Within spin-polarized r2SCAN+rVV10 on geometries relaxed without spin, a short-circuited Ir(111)/Hf0.5Zr0.5O2(111)/Ir(111) capacitor with the film in the ferroelectric Pca2_1 phase (6 cation planes thick, ordered alloy, fcc Ir strained to fit the film, abrupt single-domain model, polarization counted from cubic fluorite, polarized from bottom to top, with one O vacancy just above cation plane 4 from the bottom (by its place in the cubic fluorite), on a site that is fourfold in the bulk, one per 45 Å², neutral cell) (remark: not checked against measurements) is found to have an uncorrected vacancy formation energy referenced to O2 at 0 K of 6.24 eV.